DFT results

* (100) Al₂NiPt surface in P2₁, #4, slab thickness = 14.2 Å: r2SCAN+rVV10 (remark: doubtful: it includes the strain energy of another functional's geometry) surface energy γ 1.96 J/m2
* (0001) Y₂O₃ surface in R3̄c, #167, slab thickness = 5.0 Å: WC (remark: doubtful: it includes the strain energy of another functional's geometry) surface energy γ 1.48 J/m2 [experimental value: Y2O3 (cubic, Ia-3): mean surface energy = 1.66 J/m² (surface enthalpy)]
* PtSnS₂TeSe, 2D sheet: DFT-LDA enthalpy of mixing from the two-dimensional end members SnPtS₂Se₂ and SnPtS₂Te₂ of the same structure type 1.962 meV per atom
* Si₅C₃Ge₂ in Imm2, #44: DFT (PBEsol) D(E) averaged from about 0.4 eV below to about 0.4 eV above EF 0.157 states/eV per atom
* ordered SnAs₀.₇₅P₀.₂₅ in Pm3̄m, #221, S_P defect, 1 out of 4: DFT (PBE) a-axis lattice constant 5.768 Å, mean dopant-site bond length (CN = 6) 2.954 Å, relative change in volume per atom 0.563 %
* Sc₃NTe₃ in P6̄2m, #189, Si_N defect, 1 out of 4: PET-OMat-S (machine-learned potential) ΔE_sub 3.47 eV
* Hf4ZrN5 in Immm, (010) surface, 9.0 Å film: optB88-vdW (remark: doubtful: it includes the strain energy of another functional's geometry) surface energy γ 1.90 J/m2
* (010) ordered Ga₀.₅Al₀.₅As surface in Cm, #8, slab thickness = 6.0 Å: DFT (PBEsol) surface energy γ 0.79 J/m2